Calculations on n-type carriers in Ag1 Cu1 Sn1 Te4 Zn1 (I-4) with HSE06 + SOC yield a Seebeck coefficient at 300 K and a carrier concentration of 1e+18 cm⁻³ of -342 μV/K, a Seebeck coefficient at 300 K and a carrier concentration of 1e+19 cm⁻³ of -172 μV/K and a Seebeck coefficient at 300 K and a carrier concentration of 1e+20 cm⁻³ of -59 μV/K.
With r2SCAN + SOC, we obtain for electrons in Sr5P4 (Cmce) (remark: The undoped crystal's own electrons and holes change the coefficient by 10 μV/K or more up to 10¹⁸ per cm³ at 900 K, and the second set's often at heavier doping and lower temperature too. Those values hang on the gap, and on giving electrons and holes the same relaxation time. r2SCAN usually makes a gap too narrow. HSE06 gives these bands a gap of 1.49 eV) a Seebeck coefficient at 300 K and a carrier concentration of 1e+18 cm⁻³ of -709 μV/K, a Seebeck coefficient at 300 K and a carrier concentration of 1e+19 cm⁻³ of -511 μV/K, a Seebeck coefficient at 300 K and a carrier concentration of 1e+20 cm⁻³ of -315 μV/K and a Seebeck coefficient at 300 K and a carrier concentration of 1e+21 cm⁻³ of -129 μV/K.
With HSE06 + SOC, we obtain for n-type carriers in ScInS3 (scandium indium sulfide) (P21/m) a Seebeck coefficient at 300 K and a carrier concentration of 1e+18 cm⁻³ of -576 μV/K, a Seebeck coefficient at 300 K and a carrier concentration of 1e+19 cm⁻³ of -380 μV/K, a Seebeck coefficient at 300 K and a carrier concentration of 1e+20 cm⁻³ of -199 μV/K and a Seebeck coefficient at 300 K and a carrier concentration of 1e+21 cm⁻³ of -68 μV/K.
Calculations on valence-band holes in NaBa2ReO6 (sodium barium rhenium oxide) (Fm-3m) with r2SCAN + SOC yield a Seebeck coefficient at 300 K and a carrier concentration of 1e+18 cm⁻³ of 776 μV/K, a Seebeck coefficient at 300 K and a carrier concentration of 1e+19 cm⁻³ of 578 μV/K, a Seebeck coefficient at 300 K and a carrier concentration of 1e+20 cm⁻³ of 381 μV/K and a Seebeck coefficient at 300 K and a carrier concentration of 1e+21 cm⁻³ of 190 μV/K.
Calculations on holes in Na3MoO3F3 (R3) with HSE06 + SOC (remark: The holes are so heavy that they may hop rather than move in bands, which the calculation assumes) yield a Seebeck coefficient at 300 K and a carrier concentration of 1e+18 cm⁻³ of 815 μV/K, a Seebeck coefficient at 300 K and a carrier concentration of 1e+19 cm⁻³ of 616 μV/K, a Seebeck coefficient at 300 K and a carrier concentration of 1e+20 cm⁻³ of 418 μV/K and a Seebeck coefficient at 300 K and a carrier concentration of 1e+21 cm⁻³ of 217 μV/K.
Calculations on holes in Mg2HfO4 (C2/m) with HSE06 + SOC yield a Seebeck coefficient at 300 K and a carrier concentration of 1e+18 cm⁻³ of 549 μV/K, a Seebeck coefficient at 300 K and a carrier concentration of 1e+19 cm⁻³ of 353 μV/K, a Seebeck coefficient at 300 K and a carrier concentration of 1e+20 cm⁻³ of 171 μV/K and a Seebeck coefficient at 300 K and a carrier concentration of 1e+21 cm⁻³ of 73 μV/K.
With r2SCAN + SOC, we obtain for n-type carriers in Hg3BeSe4 (mercury beryllium selenide) (I-42m) (remark: The undoped crystal's own electrons and holes change the coefficient by 10 μV/K or more up to 10¹⁸ per cm³ at 600 K and up to 10¹⁸ at 900 K, and the second set's often at heavier doping and lower temperature too. Those values hang on the gap, and on giving electrons and holes the same relaxation time. r2SCAN usually makes a gap too narrow. HSE06 gives these bands a gap of 0.71 eV) a Seebeck coefficient at 300 K and a carrier concentration of 1e+18 cm⁻³ of -125 μV/K and a Seebeck coefficient at 300 K and a carrier concentration of 1e+19 cm⁻³ of -44 μV/K.
With r2SCAN + SOC, we obtain for n-type carriers in NaCl-type strontium sulfide a Seebeck coefficient at 300 K and a carrier concentration of 1e+18 cm⁻³ of -497 μV/K, a Seebeck coefficient at 300 K and a carrier concentration of 1e+19 cm⁻³ of -301 μV/K, a Seebeck coefficient at 300 K and a carrier concentration of 1e+20 cm⁻³ of -126 μV/K and a Seebeck coefficient at 300 K and a carrier concentration of 1e+21 cm⁻³ of -32 μV/K.